First-principles data

With r2SCAN, we obtain for YMg₂Pt [Cmcm] a crystal density of 6.35 g/cm^3, an energy above the lowest-energy combination of other phases of 8 meV/atom, an energy of cohesion of 4.07 eV atom⁻¹ and a total DOS at the Fermi energy of 0.52 per eV per atom.
Calculations on Y₂NiAu [Amm2] with r2SCAN yield a crystal density of 8.15 g/cm^3, an energy above the lowest-energy combination of other phases of 26 meV/atom, an energy of cohesion of 4.72 eV atom⁻¹ and a total DOS at the Fermi energy of 0.59 per eV per atom.
With r2SCAN+U, we obtain for Fe₄Ti₂O₉ [Cc] a crystal density of 4.92 g/cm^3 and an energy above the lowest-energy combination of other phases of 27 meV/atom.
Calculations on YPd5Al2 [I4/mmm] with r2SCAN yield a crystal density of 8.87 g/cm^3, an energy above the lowest-energy combination of other phases of -35 meV/atom and a total DOS at the Fermi energy of 0.24 per eV per atom.
Calculations on PaPb3 [Pm-3m] with PBEsol yield a crystal density of 13.30 g/cm^3, an energy above the lowest-energy combination of other phases of -25 meV/atom and a total DOS at the Fermi energy of 1.03 per eV per atom.
Calculations on CaCu4Al8 [I4/mmm] with r2SCAN yield a crystal density of 4.33 g/cm^3, an energy above the lowest-energy combination of other phases of -2 meV/atom, an energy of cohesion of 3.86 eV atom⁻¹ and a total DOS at the Fermi energy of 0.20 per eV per atom.
With r2SCAN, we obtain for Tb₄PtZn₃ [P4/mmm] a crystal density of 9.61 g/cm^3, an energy above the lowest-energy combination of other phases of 18 meV/atom and a total DOS at the Fermi energy of 0.73 per eV per atom.
Calculations on SrAu₃Al₃ [Pmmn] with r2SCAN yield a crystal density of 9.16 g/cm^3, an energy above the lowest-energy combination of other phases of 16 meV/atom, an energy of cohesion of 3.89 eV atom⁻¹ and a total DOS at the Fermi energy of 0.28 per eV per atom.
Calculations on LaAl₃(BO₃)₄ [R32] with r2SCAN+U yield a crystal density of 4.06 g/cm^3 and an energy above the lowest-energy combination of other phases of -2 meV/atom.
With r2SCAN, we obtain for CaIrF₆ [R-3] a crystal density of 4.81 g/cm^3, an energy above the lowest-energy combination of other phases of -63 meV/atom and an energy of cohesion of 4.45 eV atom⁻¹.
Calculations on CsNb₄O₅F [P4/mmm] with r2SCAN yield a crystal density of 6.58 g/cm^3, an energy above the lowest-energy combination of other phases of -3 meV/atom, an energy of cohesion of 6.29 eV atom⁻¹ and a total DOS at the Fermi energy of 0.17 per eV per atom.
With r2SCAN+rVV10, we obtain for LaAg₂Sb₂ [P4/nmm] a crystal density of 7.88 g/cm^3, an energy above the lowest-energy combination of other phases of 200 meV/atom, an energy of cohesion of 3.72 eV atom⁻¹ and a total DOS at the Fermi energy of 0.26 per eV per atom.
Calculations on CuHg₂AlSe₄ [I-4] with r2SCAN+rVV10 yield a crystal density of 6.75 g/cm^3, an energy above the lowest-energy combination of other phases of 7 meV/atom and an energy of cohesion of 3.01 eV atom⁻¹.
Calculations on Sr₃UN₄ [Fmm2] with r2SCAN yield a crystal density of 6.56 g/cm^3, an energy above the lowest-energy combination of other phases of 24 meV/atom and an energy of cohesion of 5.01 eV atom⁻¹.
Calculations on wurtzite-derived magnesium germanium nitride with r2SCAN+rVV10 yield a crystal density of 4.44 g/cm^3, an energy above the lowest-energy combination of other phases of -261 meV/atom and an energy of cohesion of 4.65 eV atom⁻¹. As measured, it has a density of 4.41 g/cm³ (X-ray density, X-ray powder diffraction).
With r2SCAN, we obtain for K2Zn3Se4 [Ibam] a crystal density of 4.22 g/cm^3, an energy above the lowest-energy combination of other phases of -3 meV/atom and an energy of cohesion of 2.87 eV atom⁻¹.
With r2SCAN+rVV10, we obtain for zinc blende GeSi a crystal density of 3.95 g/cm^3, an energy above the lowest-energy combination of other phases of 13 meV/atom and an energy of cohesion of 4.43 eV atom⁻¹.
With r2SCAN, we obtain for nordenskiöldine (CaSn(BO₃)₂) a crystal density of 4.17 g/cm^3, an energy above the lowest-energy combination of other phases of -16 meV/atom and an energy of cohesion of 6.11 eV atom⁻¹. In the lab, it shows a density of 4.22 g/cm³ (nordenskiöldine, dolomite type, calculated from X-ray cell).
With r2SCAN, we obtain for Ge2SeS [P21/m] a crystal density of 4.59 g/cm^3, an energy above the lowest-energy combination of other phases of 84 meV/atom and an energy of cohesion of 3.50 eV atom⁻¹.
With r2SCAN+U, we obtain for TiV2O4 [P-1] a crystal density of 4.75 g/cm^3 and an energy above the lowest-energy combination of other phases of 51 meV/atom.
Calculations on Ni₁₅Ti₄O₂₄ [P-3m1] with r2SCAN+U yield a crystal density of 5.57 g/cm^3 and an energy above the lowest-energy combination of other phases of -4 meV/atom.
With r2SCAN, we obtain for Ag₂CdSnSe₂S₂ [C2] a crystal density of 5.30 g/cm^3, an energy above the lowest-energy combination of other phases of 4 meV/atom and an energy of cohesion of 3.06 eV atom⁻¹.
With r2SCAN+rVV10, we obtain for GaSb3Se6 [P21/m] a crystal density of 5.51 g/cm^3, an energy above the lowest-energy combination of other phases of 36 meV/atom and an energy of cohesion of 3.12 eV atom⁻¹.
With r2SCAN, we obtain for CuGa₃As₂Te₂ [P-4m2] a crystal density of 5.64 g/cm^3, an energy above the lowest-energy combination of other phases of 16 meV/atom and an energy of cohesion of 3.22 eV atom⁻¹.
With r2SCAN, we obtain for Dy₄ZnS₂ [Cmcm] a crystal density of 7.76 g/cm^3, an energy above the lowest-energy combination of other phases of 9 meV/atom and a total DOS at the Fermi energy of 0.63 per eV per atom.
With optB86b-vdW, we obtain for Mg₂ZrN₂ [P-3m1] a crystal density of 4.09 g/cm^3, an energy above the lowest-energy combination of other phases of 80 meV/atom and a total DOS at the Fermi energy of 0.25 per eV per atom.
Calculations on Sr₂LuPaO₆ [P2₁/c] with r2SCAN yield a crystal density of 7.38 g/cm^3, an energy above the lowest-energy combination of other phases of -28 meV/atom and an energy of cohesion of 6.78 eV atom⁻¹.
Calculations on gallium monoxide (GaO) [Imm2] with r2SCAN+rVV10 yield a crystal density of 4.71 g/cm^3, an energy above the lowest-energy combination of other phases of 45 meV/atom and an energy of cohesion of 4.66 eV atom⁻¹.
Calculations on FeNi₈ [I4/mmm] with r2SCAN yield a crystal density of 9.13 g/cm^3, an energy above the lowest-energy combination of other phases of -3 meV/atom, an energy of cohesion of 4.71 eV atom⁻¹ and a total DOS at the Fermi energy of 0.64 per eV per atom.
With r2SCAN, we obtain for HfZrOs₂ [Fm-3m] a crystal density of 15.63 g/cm^3, an energy above the lowest-energy combination of other phases of 3 meV/atom and a total DOS at the Fermi energy of 0.14 per eV per atom.
Calculations on Y₆C₂N [C2/m] with optB86b-vdW yield a crystal density of 4.84 g/cm^3.
Calculations on Sc₄Os₇Ge₆ [Im-3m] with r2SCAN yield a crystal density of 12.02 g/cm^3, an energy above the lowest-energy combination of other phases of 29 meV/atom, an energy of cohesion of 6.14 eV atom⁻¹ and a total DOS at the Fermi energy of 0.87 per eV per atom.